Simulation summary

According to r2SCAN meta-GGA, RuTa₁₁Si₂₄(010) (space group No. 5) has a surface energy of 2.27 J/m2.
At the r2SCAN meta-GGA level, CdSiN₂(110) (space group No. 33) (remark: may be polar) shows a surface energy of 1.92 J/m2.